Computed values

Si: silicon with 1 B and 1 Sb added, and 4 Si removed, structure cb9e39 | PBEsol | energy change from the start: -1.48 eV